Calculated properties

When MoS2(0001) [R3m] with a LiF(100) [Fm-3m] overlayer is calculated with r2SCAN+rVV10 with HSE06 band edges, the valence offset (film less substrate) is -3.64 eV and the conduction offset (film less substrate) is 6.80 eV.
We ran DFT (r2SCAN) on W6RuC7 (tungsten ruthenium carbide) in P6_3/mmc, no. 194 and found that its work of adhesion to Ni(001) by r2SCAN is 5.90 J/m² and its wetting ratio with Ni(001) by r2SCAN is 1.15.
When Ca4Sb2O(001) [I4/mmm] grown on Ca4As2O(001) [I4/mmm] is calculated with r2SCAN+rVV10, the work of separation is 1.29 J/m², the shortest distance across is 3.01 Å and the interface dipole is 0.603 eV.
We ran r2SCAN+rVV10 on Co2MnGe(110) [Fm-3m] grown on BaZrO3(110) [Pm-3m] (remark: this method failed a lab check: work of separation) and found that its work of separation is 1.50 J/m².
When a film of Na(110) [Im-3m] on AlN(10-10) [P6_3mc], fit 2 is calculated with r2SCAN+rVV10 with HSE06 band edges (remark: this method failed a lab check: a barrier's change between two metals on one substrate), the electron barrier is 2.36 eV and the hole barrier is 3.28 eV.
We ran r2SCAN+rVV10 with HSE06 band edges on the Mg(0001)/single-layer SnSe junction (remark: this method failed a lab check: a barrier's change between two contacts, against spectra) and found that its electron barrier is 0.465 eV and its hole barrier is 1.08 eV.
We ran DFT (r2SCAN) on Ta2N3F in C2/m, no. 12 and found that its energy given off on taking up solid Cu is 0.00 eV per Cu atom and its mass that the first step takes up as Cu is 0.0 %.
We ran r2SCAN+rVV10 on SrO(100) [Fm-3m] grown on In2O3(100) [Ia-3] and found that its shortest distance across is 2.03 Å.
We ran r2SCAN+rVV10 on F-43m BN(100) on P4mm PbTiO3(100) and found that its work of separation is 2.99 J/m², its shortest distance across is 1.37 Å and its interface dipole is 0.426 eV.
When Al5WO9 (aluminum tungsten oxide) in P-3, no. 147 is calculated with DFT (r2SCAN), the energy of formation is -3.02 eV/atom.
When MgTe0.9375S0.0625/MgTe0.75Se0.25, strained to CdTe (001) is calculated with HSE06 + SOC, the electron barrier from the first layer into the second is -0.156 eV, the hole barrier from the first layer into the second is 0.0315 eV, the calculated first layer's gap is 2.81 eV and the calculated second layer's gap is 2.69 eV.
We ran r2SCAN+rVV10 on P42/mnm CrO2(110) on F-43m CdSe(110) and found that its shortest distance across is 2.21 Å and its interface dipole is 0.00232 eV.
When the Co2Si/GaP(100) interface is calculated with r2SCAN with HSE06 band edges (remark: this method failed a lab check: a barrier's change between two contacts on one III–V crystal; this method failed a lab check: a barrier's change between two nitrides or other such compounds on Si or Ge), the electron barrier is 1.36 eV and the hole barrier is 0.869 eV.
When BaAg2(011) [Imma] grown on Pd3Sn(111) [Pm-3m] is calculated with r2SCAN+rVV10, the work of separation is 1.76 J/m², the shortest distance across is 2.72 Å and the contact potential is -2.43 eV.
When BN(0001) [P6_3/mmc] grown on Zn2SnO4(001) [Imma] [spinel (100)] is calculated with r2SCAN+rVV10, the work of separation is 0.653 J/m², the shortest distance across is 1.52 Å and the interface dipole is -0.200 eV.
We ran DFT (r2SCAN) on amorphous BeHfO3 on GaN (remark: a learned potential made the glass) and found that its insulator density is 7.04 g/cm³ and its insulator's optical permittivity is 3.65.
We ran r2SCAN+rVV10 with HSE06 band edges on Pnma MoO3(100) on P63/mmc LaSeF(10-10) and found that its valence offset (film less substrate) is -2.44 eV and its conduction offset (film less substrate) is -1.69 eV.
When the (102) surface of ZnIn2SnP4 in I-42m is calculated with DFT (r2SCAN), the ionization energy is 5.37 eV.
When KCl(100) [Fm-3m] grown on CuAlTe2(110) [I-42d] is calculated with r2SCAN+rVV10, the work of separation is 0.261 J/m², the shortest distance across is 2.27 Å and the interface dipole is -1.73 eV.
When YF3(010) [Pnma] with a SiC(110) [F-43m] overlayer is calculated with r2SCAN+rVV10 with HSE06 band edges, the valence offset (film less substrate) is 5.35 eV and the conduction offset (film less substrate) is -2.74 eV.
When Al(111) [Fm-3m] grown on SrPd5(0001) [P6/mmm] is calculated with r2SCAN+rVV10, the work of separation is 4.24 J/m², the shortest distance across is 2.48 Å and the contact potential is -0.983 eV.
We ran r2SCAN+rVV10 with HSE06 band edges on Sr3V2O8(01-12) [R-3m] with a MgF2(100) [P4_2/mnm] overlayer and found that its valence offset (film less substrate) is -3.28 eV and its conduction offset (film less substrate) is 1.11 eV.
We ran r2SCAN+rVV10 on SrF2(111) [Fm-3m] grown on TlBiS2(0001) [R-3m] and found that its work of separation is 0.213 J/m², its shortest distance across is 3.16 Å and its interface dipole is -0.197 eV.
We ran r2SCAN+rVV10 on MgO(001) with a Hf(0001) overlayer (remark: this method failed a lab check: a work of adhesion's change between two substrates) and found that its work of separation is 1.17 J/m², its work of adhesion (at most twice the metal's surface energy) is 1.17 J/m² and its contact angle is 117 degrees.
When P-3m1 TiSe2(0001) on F-43m BeTe(100) is calculated with r2SCAN+rVV10 with HSE06 band edges (remark: this method failed a lab check: a barrier's change between two metals on one substrate), the electron barrier is 2.38 eV and the hole barrier is 0.00657 eV.
When YScO3 (yttrium scandium oxide) in R-3, no. 148 is calculated with DFT (r2SCAN), the shear modulus is 73 GPa and the Young's modulus is 191 GPa.
We ran r2SCAN+rVV10 with HSE06 band edges on a film of Al(100) [Fm-3m] on B(11-20) [R-3m] (remark: this method failed a lab check: a barrier's change between two metals on one substrate) and found that its electron barrier is 1.49 eV and its hole barrier is 0.564 eV.
We ran r2SCAN+rVV10 on F-43m GaP(110) on R-3m CaCN2(01-12) and found that its work of separation is 1.04 J/m², its shortest distance across is 2.20 Å and its interface dipole is 2.45 eV.
When P6/mmm LaCu2(10-11) on Fm-3m MgO(100), fit 2 is calculated with r2SCAN+rVV10 (remark: this method failed a lab check: work of separation), the work of separation is 0.679 J/m².
When Al2O3(0001) [R-3c] grown on Ge(111) [Fd-3m] is calculated with r2SCAN+rVV10, the work of separation is 0.851 J/m², the shortest distance across is 1.86 Å and the interface dipole is -1.30 eV.
When RuO2(110) [P4_2/mnm] grown on BaSnO3(100) [Pm-3m] is calculated with r2SCAN+rVV10, the shortest distance across is 1.93 Å and the interface dipole is 0.894 eV.
We ran r2SCAN+rVV10 with HSE06 band edges on Na2Te(110) [Fm-3m] with a Na2S(110) [Fm-3m] overlayer, fit 3 and found that its valence offset (film less substrate) is -0.453 eV and its conduction offset (film less substrate) is 0.413 eV.